DFT results

Na2Ni2Mo3O12 [P212121]
functional: r2SCAN+U
calculated E_gap: 3.4 eV

MnFeSi (112) surface [Pnma, orthorhombic]
functional: r2SCAN
γ_surf: 1.9 J/m^2

Lu3TaV7SiO24 [P1, triclinic], element: Si
functional: r2SCAN, with a core hole
site-averaged silicon 2p3/2 XPS binding energy calculated with a core hole: 102.13 eV
largest Si 2p3/2 core-level shift between any two sites: 0.00 eV

In3Al7Sb10 [C222], (101) surface
functional: r2SCAN+rVV10
γ_surf: 0.7 J/m^2